DFT results

When a film, in (110) orientation, of RhMnZr2 (~11 Å thick, outermost Mn replaced by Ni) is calculated with HSE, the theoretical VBM–CBM gap is 0.00 eV.
We ran r²SCAN on Cs2InCrCl6 in Fm-3m (remark: not the ground state) and found that its max. atomic spin moment ms is 2.882 μ_B.
When the W_Pu defect in PuNa3O4 in Fmmm (on 1 of 4 sublattice sites) is calculated with HSE, the theoretical largest eigenvalue gap in the neighborhood of the Fermi level is 1.256 eV, the theoretical highest occupied to lowest unoccupied eigenvalue gap is 1.256 eV, the net spin magnetization integrated over the cell is 10 μ_B and the max. atomic spin moment ms is 4.101 μ_B.
When CoRu2 in P-3m1 is calculated with DFT-LDA, the volume per atom is 12.2 Å³/atom.
When the P_O defect (site 1 of 4) in VHfO4 in C2/m (on 1 of 24 sublattice sites) is calculated with GGA-PBEsol, the net spin magnetization integrated over the cell is 5 μ_B and the max. atomic spin moment ms is 0.728 μ_B.
We ran HSE on the As_P defect (next to 3 Hf, 1 Sc and 2 Y) in Hf2ScYP4 in P2/m (on 1 of 16 sublattice sites) and found that its N(E) within ~0.4 eV of EF is 0.278 states/eV per atom.
When a two-dimensional (2D) nanosheet of SnWS4 is calculated with HSEsol, the electron work function is 6.27 eV.
We ran PBEsol+SOC on a (10-11) film of Co2PtNi2 (about 9 Å thick (on the ordered crystal's own axes)) and found that its electron work function is 4.91 eV.
When the Co_Mo defect in Ni3Mo in P6_3/mmc (on 1 of 6 sublattice sites) is calculated with GGA-PBEsol, the N(E) within ~0.4 eV of EF is 1.008 states/eV per atom, the near-EF spin polarization is -13.53 %, the net spin magnetization integrated over the cell is 2.799 μ_B and the max. atomic spin moment ms is 1.757 μ_B.
We ran HSE12s on the Ru_Al⁰ defect (next to 6 Al, 4 Cu and 4 Ru) in Al5CuCo2Ru2 in P4/mmm (supercell size: 40 atoms) and found that its N(E) within ~0.4 eV of EF is 0.241 states/eV per atom.
We ran DFT-LDA on the (11-20) Ni3Pt surface in R-3m (film 6.5 angstroms in thickness) and found that its electron work function is 4.69 eV.
When the (11-20) InIr2O6 surface in P-31m (film 7.7 angstroms in thickness) is calculated with r²SCAN, the nearest-neighbor distance averaged over all atoms is 1.958 Å, the slab thickness between the outermost nuclei is 7.043 Å and the shortest interatomic contact is 1.849 Å.
We ran HSE on the (010) surface of In2GaP2Sb in Cm (6.3 Å film) and found that its electron affinity is 4.39 eV.
When the Ba_La defect (site 3 of 4) in lanthanum diphosphide in Cc (on 1 of 8 sublattice sites) is calculated with GGA-PBEsol, the substitution energy E_sub is 1.91 eV.
When the (100) NiZrSi surface in Imm2 (film 7.8 angstroms in thickness) is calculated with r²SCAN, the nearest-neighbor distance averaged over all atoms is 2.419 Å, the slab thickness between the outermost nuclei is 6.039 Å and the shortest interatomic contact is 2.251 Å.
When the Al_P⁰ defect (site 3 of 7) in AlGa2In4P7 in Cm (supercell size: 42 atoms) is calculated with r2SCAN+rVV10 (remark: doubtful: the moment doesn't fit the electron count, so bands are partly filled on this k-mesh), the net spin magnetization integrated over the cell is 1 μ_B and the max. atomic spin moment ms is 0.135 μ_B.
When the Va_O⁰ defect in Al2La6O in Fm-3m (vs. pure elements, 36 atoms/cell) is calculated with HSE (remark: doubtful: it includes the strain energy of another functional's geometry), the defect formation energy is 5.26 eV.
When the Ga_Al⁰ defect in AlGaIn2As4 in I-42m (vs. pure elements, 40 atoms/cell) is calculated with GGA-PBEsol, the defect formation energy is 0.28 eV.
When a two-dimensional (2D) nanosheet of V2PtTe6 in C2/m (2-layer-thick film) is calculated with PBEsol+DMFT, the maximum PM-phase persistent d-shell moment is 1.539 μ_B, the largest equal-time local magnetic moment of any d shell is 2.329 μ_B and the effective mass enhancement is 2.595.
We ran GGA-PBEsol on Fe3H4O2F8 in C2/m (remark: not the ground state) and found that its N(E) within ~0.4 eV of EF is 0.412 states/eV per atom, its near-EF spin polarization is -96.91 % and its max. atomic spin moment ms is 3.918 μ_B.
When Ga substituting for Co in D019 WCo3 in P63/mmc (5.56% Ga) is calculated with GGA-PBEsol (remark: doubtful: the cells may be in different spin or electronic states, so their differences needn't come from the stated change), the N(E) within ~0.4 eV of EF is 0.837 states/eV per atom.
When the Au_Pt defect in PtFeRuV in Pmmm (on 1 of 8 sublattice sites) is calculated with GGA-PBEsol (remark: doubtful), the substitution energy E_sub is 1.11 eV.
We ran vdW-DF-cx on the (110) Pd4Ti surface in I4/m (film 8.7 angstroms in thickness) and found that its electron work function is 4.38 eV.
When the Va_Zn⁰ defect in Pb2ZnCdCs4 in C2/m (vs. pure elements, 32 atoms/cell) is calculated with r²SCAN, the defect formation energy is 0.83 eV.